Computed values

At the HSE12s level, the (010) surface of Hf2TiCrC4 (space group C2/m) (6.3 Å film) shows a magnetic moment of 0.2 Bohr magnetons per atom.

According to SOGGA, the MgYAl (10-10) surface (space group P63/mmc, No. 194) (8.7 Å film) has a γ_surf of 1.6 J m⁻².